* Si(100)-(2×1), with one NH2 and one H on each dimer, and every NH2 on the same side of the row, band of the antisymmetric Si-C stretch of CH3 bonded to Si (mixed with the rock of CH3 bonded to Si; 2 modes per cell) at the reacting site after the step N-H* + SiMe3(NMe2) → N-SiMe3* + HNMe2, 1.2 nm² cell: PBEsol (remark: the product may have lower forms) mean length of the stretching bonds 1.875 Å
* amorphous SiO2 with 4.1 OH per nm², band of the C-C stretch of CH bonded to two C and Hf (the higher in wavenumber of 2 such; 2 modes per cell) at the reacting site before the step O-H* + O-Hf(C5H5)(NMe2)2* → (O)2Hf(C5H5)(NMe2)* + HNMe2 (earlier: HfCp(NMe2)3 binds at O-H and loses NMe2 as HNMe2), 1.5 nm² cell: PBEsol (remark: one small patch, and a learned potential made the glass) mean length of the stretching bonds 1.419 Å